DFT results

trigonal MoWNb2C4 [P3m1], (11-20) facet, 4.4 Å slab
functional: HISS
work function: 4.14 eV

tetragonal Nb5Ta2 [I4/mmm]
functional: r2SCAN+SOC
electronic DOS in a window of about ±0.4 eV centered on the Fermi energy: 1.355 states/eV per atom